At the r²SCAN level, Sm3Ni2RuAl3 in P-62m shows a cell volume per atom of 19.2 Å^3/atom.
At the r²SCAN level, NaBaH3 in Pm-3m shows an E_form of -0.47 eV atom⁻¹.